First-principles data

rVV10 predicts that PdSnS4 in C2/m has a formation energy from the elements of -0.4 eV atom⁻¹. RPA@r²SCAN gives YRhH6 in R-3m a formation energy from the elements of -0.4 eV atom⁻¹. MACE-MPA-0 (machine-learned potential) gives Rh2CuSi in P4/mmm a formation energy from the elements of -0.5 eV atom⁻¹. RPA@r²SCAN predicts that KLiS in P4/nmm has a formation energy from the elements of -1.5 eV atom⁻¹.